PBEsol+U gives F4FeLi [I-4] a largest atomic spin magnetic moment of 3.850 Bohr magnetons.